Calculated properties

DD-r²SCANH with spin-orbit coupling gives RbAsSe2 (space group Cc, No. 9) an energy by which the lowest direct gap exceeds the band gap with the DD-r2SCANH functional of 0.20 eV. DD-r²SCANH with spin-orbit coupling gives GeSi (space group P63mc, No. 186) an energy by which the lowest direct gap exceeds the band gap with the DD-r2SCANH functional of 0.24 eV. DD-r²SCANH with spin-orbit coupling predicts that Ti2NbO2N3 (space group Cmcm, No. 63) has an energy by which the lowest direct gap exceeds the band gap with the DD-r2SCANH functional of 0.00 eV. DD-r²SCANH with spin-orbit coupling predicts that tetragonal Sr2MgWO6 has an energy by which the lowest direct gap exceeds the band gap with the DD-r2SCANH functional of 0.02 eV. DD-r²SCANH with spin-orbit coupling predicts that Li2HfI6 (space group P-31m, No. 162) has an energy by which the lowest direct gap exceeds the band gap with the DD-r2SCANH functional of 0.17 eV. DD-r²SCANH with spin-orbit coupling predicts that Cs2BrCl5 (space group P2/m, No. 10) has an energy by which the lowest direct gap exceeds the band gap with the DD-r2SCANH functional of 0.13 eV. DD-r²SCANH with spin-orbit coupling predicts that Pb5Re2O12 (space group P-1, No. 2) has an energy by which the lowest direct gap exceeds the band gap with the DD-r2SCANH functional of 0.09 eV. DD-r²SCANH with spin-orbit coupling predicts that Ba2SeO5 (space group I4mm, No. 107) has an energy by which the lowest direct gap exceeds the band gap with the DD-r2SCANH functional of 0.00 eV. DD-r²SCANH with spin-orbit coupling predicts that monoclinic NaSbS2 (space group C2/c) has an energy by which the lowest direct gap exceeds the band gap with the DD-r2SCANH functional of 0.00 eV. DD-r²SCANH gives CaMgTi2O6 (space group P42mc, No. 105) an energy by which the lowest direct gap exceeds the band gap with the DD-r2SCANH functional of 0.02 eV. DD-r²SCANH with spin-orbit coupling predicts that vacancy-ordered double perovskite Cs2TeCl6 (space group Fm-3m) has an energy by which the lowest direct gap exceeds the band gap with the DD-r2SCANH functional of 0.24 eV. DD-r²SCANH with spin-orbit coupling predicts that TlCl (space group Pm-3m) has an energy by which the lowest direct gap exceeds the band gap with the DD-r2SCANH functional of 0.39 eV. DD-r²SCANH with spin-orbit coupling gives cubic double perovskite Ba2ScTaO6 an energy by which the lowest direct gap exceeds the band gap with the DD-r2SCANH functional of 0.00 eV. DD-r²SCANH with spin-orbit coupling gives massicot (PbO) an energy by which the lowest direct gap exceeds the band gap with the DD-r2SCANH functional of 0.22 eV. DD-r²SCANH with spin-orbit coupling gives scheelite-type AgReO4 an energy by which the lowest direct gap exceeds the band gap with the DD-r2SCANH functional of 0.13 eV. DD-r²SCANH predicts that SiN (space group Pbca) has an energy by which the lowest direct gap exceeds the band gap with the DD-r2SCANH functional of 0.00 eV.